underdense amorphous InGaZnO₄ of density 5.24 g/cm³, In atom (neighbours O at 2.05, 2.06, 2.17 and 2.24 Å; nearest metal Zn at 3.00 Å; 4.99 Å from the defect) at an O vacancy with one H 3.9 Å away (charge 0; as H on metal; the missing O was bonded to 1 In, 2 Ga and 1 Zn; the metals nearest to the vacant site are In at 2.0 Å, Zn at 2.3 Å, Zn at 2.4 Å, In at 2.6 Å and Zn at 3.5 Å) by HSE06 on r2SCAN geometries (remark: not checked against measurements; a learned potential made the glass; it may ionize in a larger cell; this method's Ga and In couplings were 30 to 70% too small in two measured radicals; the isotropic part lacks core polarization; this form is never the stable one in HSE06) -> A_iso(¹¹⁵In) 218 MHz, weakest principal hyperfine coupling to the indium-115 nucleus 216 MHz, ¹¹⁵In A-tensor principal value (middle by absolute value) 216 MHz, principal value of A(¹¹⁵In) with the largest magnitude 222 MHz